When a neutral Bi-site vacancy in cubic intermetallic Ti₃Bi in Pm3̄n (simulation box of 32 atoms) is calculated with DFT (PBEsol), the DOS within ~0.4 eV of EF is 1.593 states/eV per atom.
When a Hf-on-Zr substitution in tetragonal intermetallic ScZr₂Al in P4/mmm (1-in-16 replacement) is calculated with HSE06 hybrid DFT, the DOS within ~0.4 eV of EF is 0.812 states/eV per atom.
When tetragonal intermetallic Ca₂AgGa₆Sn in P4̄m2 is calculated with HSE06 hybrid DFT, the DOS within ~0.4 eV of EF is 0.196 states/eV per atom.
When orthorhombic MnRhSi (manganese rhodium silicide) in Pnma is calculated with HSE06 hybrid DFT, the DOS within ~0.4 eV of EF is 0.180 states/eV per atom, the spin polarization P close to the Fermi level is 0.13 % and the maximum site-projected spin moment is 4.193 μB.
We ran DFT (PBEsol) on a neutral Cu-site vacancy in orthorhombic intermetallic La₃Cu in Imm2 (simulation box of 36 atoms) and found that its DOS within ~0.4 eV of EF is 1.241 states/eV per atom.
We ran DFT (PBEsol) on cubic intermetallic Ni₂In₃Sn in Pn3̄m (remark: doubtful) and found that its DOS within ~0.4 eV of EF is 0.476 states/eV per atom and its alloy formation enthalpy from the Fm3̄m parent compounds NiSn₂ and NiIn₂ is -11.88 meV per atom.
We ran r2SCAN meta-GGA on a neutral Al-site vacancy in tetragonal intermetallic MgPt₂Al in P4/mmm (simulation box of 32 atoms) and found that its DOS within ~0.4 eV of EF is 0.208 states/eV per atom.
When a neutral Rh-site vacancy (8-fold site) in tetragonal intermetallic RuRh₂NiAl₄ in P4mm (simulation box of 32 atoms) is calculated with HSE06 hybrid DFT, the DOS within ~0.4 eV of EF is 0.229 states/eV per atom.
When a Fe-on-Co substitution (site 1 of 2) in cubic intermetallic Ti₆Co₇Al₁₆ in Fm3̄m (1-in-7 replacement) is calculated with r2SCAN meta-GGA, the DOS within ~0.4 eV of EF is 0.629 states/eV per atom, the spin polarization P close to the Fermi level is -27.14 %, the M_tot per cell is 3.944 μB and the maximum site-projected spin moment is 1.260 μB.
We ran rev-vdW-DF2 on an As-on-Ti substitution in B2 TiRu in Pm3̄m (1-in-16 replacement) and found that its DOS within ~0.4 eV of EF is 0.333 states/eV per atom.
When Heusler FeCo₂Ge is calculated with r2SCAN-L, the DOS within ~0.4 eV of EF is 0.866 states/eV per atom, the spin polarization P close to the Fermi level is -61.78 % and the maximum site-projected spin moment is 2.933 μB.
When cubic intermetallic V₆RhCu in Pm3̄ is calculated with r2SCAN+D3(BJ), the DOS within ~0.4 eV of EF is 0.996 states/eV per atom.